Computed values

compound  symmetry  case  method  remark  result
Sr2IrCu3Ga4  P-4m2  neutral Cu vacancy (4-fold site), 30-atom cell, from the pure elements  DFT (LDA)  doubtful: it includes the strain energy of another functional's geometry  formation energy E_f 0.69 eV
Zn₃Cd₃S₂SeTe₃  Cm  -  hybrid DFT (HSE06)  -  energy of mixing ΔE_mix (reference states: Cd₆S₂SeTe₃ and Zn₆S₂SeTe₃, both in space group Cm) 2.839 meV/atom
Cs3ReO5  Cmcm  S substituting for O (site 3 of 3), 1 in 20  hybrid DFT (HSE06)  doubtful: the cells may differ in a second way, such as a distortion that only some of them made, so their differences needn't come from the stated change  mean distance between the dopant and the closest atom 2.369 angstrom
CdP₂  Pna2₁  Co_P (site 2 of 2), 1 in 16  DFT (LDA)  doubtful: it includes the strain energy of another functional's geometry  substitution energy 2.60 eV